Calculated properties

[HSE06 hybrid DFT] ScZnPO in P4/nmm: theoretical lowest direct bandgap = 1.984 eV
[HSE06 hybrid DFT] Ga₄AlP₂As₃ in R3m: theoretical lowest direct bandgap = 1.902 eV, hole eff. mass (directional harmonic avg.) = 0.193 m_0
[BLYP] RbCdSbBr₃Cl₃ in P1, uniaxial strain ∥ [100]: +1.6%, transverse dimensions constant: theoretical lowest direct bandgap = 3.094 eV
[M08-HX] Ga₂AlP₃ in I-4m2: theoretical lowest direct bandgap = 4.526 eV
[DFT-LDA] Zn₄SSe₃ in Cm: theoretical lowest direct bandgap = 1.224 eV
[optB88-vdW] Y₂Ag₂Se₃S in Cm: theoretical lowest direct bandgap = 1.820 eV
[HSE06+D3(BJ)] TiSnPtS₆ in R3: theoretical lowest direct bandgap = 1.577 eV, hole eff. mass (directional harmonic avg.) = 0.655 m_0
[PBEsol+U] strontium nickelate in P6₃mc: theoretical lowest direct bandgap = 1.530 eV